Computed values

SrPbSe2 (P4/mmm)
functional: PBEsol
bulk modulus B: 49 GPa